Calculated properties

## dissociative electron attachment to gas-phase Sn(O)H yielding SnO⁻ + H
ωB97M-V//ωB97X-D3(BJ) results
remark: not checked against measurements
thermochemical threshold Eth(0 K): 0.18 eV

## the gas-phase dissociative ionization e⁻ + SnMe2I2 → SnMeI2⁺ + CH3 + 2 e⁻
ωB97M-V//ωB97X-D3(BJ) results
remark: not checked against measurements
thermochemical threshold Eth(0 K): 10.10 eV